1. Au2BaGeSe4 in I222: r2SCAN+rVV10 shear elastic modulus 10 GPa, E 28 GPa